DFT results

- formation of HCOO* and H* from HCOOH* on the Ru(0001) slab with Cp preadsorbed at a surface density of 1.3 nm⁻², 1.59 nm² cell: rev-vdW-DF2 (remark: this method missed its lab check on clean surfaces' barriers) activation barrier from the adsorbed reactant 0.18 eV, reverse activation barrier from the separately adsorbed products 1.42 eV
- Si(001)-(2×1) with no spectator adsorbates around the reaction site, reaction Ga(CH3)2* → GaCH3* + CH3* (decomposition of an adsorbed fragment; the group's CH3 moves to a surface Si atom that is three or more bonds from its site, and its Ga atom bonds to a surface Si atom that is two bonds from its site) at the two atoms of one dimer (Si-Ga(CH3)2 and Si-CH3), 2.36 nm² cell: r²SCAN+rVV10 (remark: this method missed its lab check on barriers; a state with two lone dangling bonds may have a lower, spin-polarized form; the reference surface relaxed to a lower form) activation barrier 0.19 eV, reverse barrier 1.39 eV
- c-In2O3, Ga-Mo pair (Ga_In–Mo_In), charge +3, on the In site with 6 O at 2.13 to 2.23 Å: r2SCAN (remark: such values missed their lab check) initial-state O 1s binding-energy shift from the perfect crystal (one atom 2.9 Å from the defect's centre, the lower in value of 2 sorts there) 1.03 eV, initial-state O 1s binding-energy shift from the perfect crystal (one atom 2.9 Å from the defect's centre, the higher in value of 2 sorts there) 1.31 eV, initial-state O 1s binding-energy shift from the perfect crystal (one atom 3.5 Å from the defect's centre) 2.09 eV, initial-state O 1s binding-energy shift from the perfect crystal (one atom 3.7 Å from the defect's centre) 1.15 eV, initial-state O 1s binding-energy shift from the perfect crystal (one atom 3.9 Å from the defect's centre) 0.93 eV, initial-state O 1s binding-energy shift from the perfect crystal (one atom 4.1 Å from the defect's centre) 1.25 eV
- wurtzite AlN, Hf-Sc pair (Hf_Al–Sc_Al), in its lowest form at each charge: DD-r²SCAN (remark: its two charges lie on unlike sites or axes; not checked against measurements) transition level above valence band (+1/0) 4.93 eV, pressure coefficient of the transition level's height above the valence band (+1/0) 12 meV/GPa, pressure coefficient of the transition level's depth below the conduction band (+1/0) 32 meV/GPa
- a-HfO2/a-In2O3 stack, O atom (bonded to 3 In at 2.03 to 2.16 Å; 3.0 Å from the defect's centre; 4.2 Å into the amorphous In2O3 from the interface) at an O vacancy (charge 0; 1.3 Å into the amorphous In2O3 from the interface) in a stack: HSE06 ΔSCF (remark: atoms' shifts narrowly missed their lab check; one small model of the interface) core-level O 1s binding-energy shift (relative to the same atom without the defect) -0.01 eV
- β-Si3N4(0001), surface coverage 6.0 NH2 nm⁻² and 6.0 NH nm⁻², reaction N-SiH2(NEt2)* + NH2 → N-SiH(NH2)(NEt2)* + H (ligand's substitution by a radical; following N-H* + SiH2(NEt2)2 → N-SiH2(NEt2)* + HNEt2; the grafted Si is bonded to one NH of the surface), 1.50 nm² cell: HSE06-D3(BJ)//r²SCAN+rVV10 with a ωB97M-V cluster correction (remark: not checked against measurements; a barrierless path may exist; a higher saddle may lie on the way; a lower path may exist) transition-state energy (relative to the separated reactants) 0.12 eV, reverse barrier (from the adsorbed products) 0.93 eV
- reaction 5 Ni(Me-amd)2(g) + 7/2 Al(CH3)3(g) → Ni5Al3(s) + 1/2 Al(Me-amd)(CH3)2(g) + 19/2 CH3CHNCH3(g) + 19/2 HCN(g) + 19/2 CH4(g), Me-amd: N,N'-dimethylacetamidinate: optB88-vdW//rev-vdW-DF2 (remark: this method missed its lab check, putting depositions too far uphill) electronic reaction energy 1.95 eV, reaction free energy with each gas at 1 bar (200 °C) -12.91 eV, reaction free energy with each gas at 1 bar (300 °C) -15.70 eV, reaction free energy with each gas at 1 bar (400 °C) -18.45 eV
- amorphous In-Ga mixed oxide with a molar In-to-Ga ratio of 1:5, Ga atom (bonded to 4 O at 1.81 to 1.89 Å), defect-free, quenched sample 7: HSE06 on r²SCAN geometries (remark: such values missed their lab check; a learned potential made the glass) quadrupole coupling C_Q of ⁷¹Ga 34.2 MHz
- zircon-type ZrSiO4, P-P pair (P_Si–P_Si), in its lowest form at each charge: HSE06 (remark: the pair may not be bound; not checked against measurements) transition level above valence band (+2/0) 5.41 eV, pressure coefficient of the transition level's height above the valence band (+2/0) 19 meV/GPa, pressure coefficient of the transition level's depth below the conduction band (+2/0) 9 meV/GPa
- OH-terminated α-cristobalite SiO2(101) bearing 4.9 single Si–OH groups per square nanometer, C atom (in C3H9O5Si; bonded to 3 H and O; one of 3 alike) of the adsorbed product of the step O-SiMe(OMe)2* + O3 → O-Si(OMe)2(OOOMe)* (earlier: SiMe(OMe)3 binds at O-H and loses OMe as MeOH), coverage 0.61 per nm²: PBEsol ΔSCF on r²SCAN+rVV10 geometries (remark: its lab check passed, but had no case like this; the product may have lower forms) core-level C 1s binding energy (from the vacuum level of the adsorbate-free surface, calibrated to one measured line) 292.36 eV
- OH-terminated m-HfO2(001) (7.6 bridging OH nm⁻²), Cl atom (in AlCl2; bonded to Al) of the adsorbed product of the step O-H* + AlCl3 → O-AlCl2* + HCl, coverage 0.95 per nm²: PBEsol ΔSCF on r²SCAN+rVV10 geometries (remark: its lab check passed, but had no case like this; the product may have lower forms) core-level Cl 2p3/2 binding energy (from the vacuum level of the adsorbate-free surface, calibrated to one measured line) 203.55 eV
- transition state of the gas-phase protolysis MoO2F2 + (CH3)3CNH2 → MoO2((CH3)3CNH)F + HF, singlet path: ωB97X-D3(BJ) Mo-F distance (breaking bond) 2.44 Å, Mo-F Mayer bond order (breaking bond) 0.28, H-N distance (breaking bond) 1.42 Å, H-N Mayer bond order (breaking bond) 0.28, Mo-N distance (forming bond) 2.04 Å, Mo-N Mayer bond order (forming bond) 0.80
- hafnon (HfSiO4), B-F pair (B_Si–F_O), charge +1, spin 1/2, about Cs symmetry, nucleus: O with 1 B at 1.35 Å and 2 Hf at 2.19 to 2.31 Å, 2.41 Å from the atom with the most spin, mean of 2 alike: r²SCAN on HSE06 geometries quadrupole coupling eQVzz/h of ¹⁷O -2.82 MHz, net spin on the atom (in its Voronoi cell) 0.096 electrons
- cubic ordered In0.25Al0.75As (space group #215), B dopant on an As site (B_As), an ordered alloy: DD-RSH-CAM (remark: not converged with the cell's size) zero phonon line (electron capture at charge -1) 1.45 eV, relaxation energy (electron capture at charge -1) 0.24 eV, mean phonon energy (electron capture at charge -1) 39 meV, lower bound on the Huang Rhys factor (electron capture at charge -1) 6.2, classical barrier to nonradiative capture (electron capture at charge -1) 1.51 eV, emission peak if radiative (electron capture at charge -1) 1.20 eV
- tetragonal Pt2Si (space group #139), free-standing [100] nanowire (d = 0.63 nm), 8 atoms per repeat, as Pt5Si3: PBEsol on rescaled r²SCAN geometries (remark: this method missed its lab check on elements' work functions; partly reconstructed from the ideal cut; counted from a Fermi level inside its gap) work function 5.14 eV
- S replacing Co at the coincidence-site interface joining the (001) face of B20 CoSi to the (110) face of body-centred cubic Ta, substituting on the most open Co site, one solute atom per 1.15 nm², matched at 6:15 surface cells, rotated by 1°, Ta strained by 2.7% and -3.2%: r2SCAN (remark: not checked against measurements; an idealized interface, with no sites tried inside the Ta; r2SCAN probably overstates its magnetism; a lower, rearranged form isn't counted; the host has moments that may be an artifact; the interface was relaxed in a higher electronic state; the solute relaxes over 1 Å off that site) segregation energy from a substitutional site in bulk CoSi (negative if bound) -3.68 eV